First-principles data

When Pa2IrAl3 in P63/mmc is calculated with r²SCAN, the calculated band gap is 0.0 eV. When trigonal Te in P3121 is calculated with r²SCAN+rVV10, the calculated band gap is 0.3 eV. Measurements on it find a band gap of 0.33 eV (hexagonal). When Li5MgSbTe2 in P-3m1 is calculated with r²SCAN+rVV10, the calculated band gap is 1.8 eV. We ran r²SCAN+rVV10 on Ga2GeTe4 in Cm and found that its calculated band gap is 0.4 eV. When Ba7SrTi8O24 in I4mm is calculated with GW (G0W0@r²SCAN), the calculated band gap is 3.6 eV. We ran r²SCAN on the silver hafnium iridium oxide Ag2HfIrO5 in C2/m and found that its calculated band gap is 0.3 eV. When Li2Ca2NdYF12 in P3 is calculated with DD-r²SCANH (remark: 4f levels left out), the calculated band gap is 13.6 eV. When the iron molybdenum oxide FeMoO3 in C2/m is calculated with r²SCANh, the calculated band gap is 1.0 eV. When rhombohedral HoOF is calculated with r²SCAN+rVV10 (remark: 4f levels left out), the calculated band gap is 5.6 eV. When Chevrel-phase CoMo3S4 in P-1 is calculated with PBEsol, the calculated band gap is 0.0 eV. We ran HSE06 on SrV3NSe4 in Pmmn and found that its calculated band gap is 0.7 eV. We ran r²SCAN+rVV10 on the nickel molybdenum sulfide Ni2MoS5 in P63/mmc and found that its calculated band gap is 0.0 eV. When Na4MgIn2TiS8 in C2/m is calculated with GW (G0W0@r²SCAN), the calculated band gap is 2.3 eV. When the lithium scandium fluoride Li3ScF6 in P-3c1 is calculated with r²SCAN0, the calculated band gap is 10.7 eV. We ran HSE06 on (C6H16O3N2)Cl2·H2O in P1 and found that its calculated band gap is 6.5 eV. When ordered Rb0.5K0.5S in P-62m is calculated with GW (G0W0@HSE06), the calculated band gap is 4.5 eV. We ran HSE06 on SrCuS2O6 in P-1 and found that its calculated band gap is 2.0 eV. When LiAlB4C4 in C2/m is calculated with r²SCAN, the calculated band gap is 0.7 eV. We ran r²SCANh on Ba2Ag2PbBi2Te4 in R-3m and found that its calculated band gap is 0.3 eV. When As2Se3 in C2/m is calculated with HSE06, the calculated band gap is 1.1 eV. Measurements on As2Se3 (amorphous) find an optical gap of 1.76 eV (300 K, liquid quenched). We ran HSE06 on ordered MgTe0.5Se0.5 in Pna21 and found that its calculated band gap is 3.4 eV. We ran r²SCAN on LiHgPb2 intermetallic in P4/mmm and found that its calculated band gap is 0.0 eV. When the sodium niobium nitride NaNbN2 in R-3m is calculated with HSE06, the calculated band gap is 1.9 eV. When Th3IrO4H4 in P4/mmm is calculated with r²SCAN+rVV10, the calculated band gap is 0.0 eV. When the zinc gallium oxide ZnGa2O2 in P21/m is calculated with r²SCAN, the calculated band gap is 0.0 eV. We ran r²SCAN on the thallium gold sulfide TlAuS2 in Cmcm and found that its calculated band gap is 0.5 eV. When Al3O3N in R-3m is calculated with HSE06, the calculated band gap is 5.9 eV. We ran r²SCAN on SrSiB2O6 in P212121 and found that its calculated band gap is 6.0 eV. When GaMo3O6 in P1 is calculated with r²SCAN, the calculated band gap is 0.0 eV. When the tin vanadium oxide Sn2VO6 in C2/m is calculated with r²SCAN+U+rVV10, the calculated band gap is 0.7 eV. When Mn2FeGeO6 in Pna21 is calculated with r²SCAN+U, the calculated band gap is 0.9 eV. When the hafnium manganese cobalt boride HfMnCo2B2 in P6/mmm is calculated with r²SCAN, the calculated band gap is 0.0 eV.